DFT results

grain boundary diffusion of S along the Σ3(111)[1-10] symmetric tilt boundary of fcc Ir was studied in RPBE (remark: the same calculation in r2SCAN missed its lab check; the defect probably lies lower away from the boundary), where its energy difference between the S interstitial or interstitialcy and the most stable state of S there equals 2.32 eV.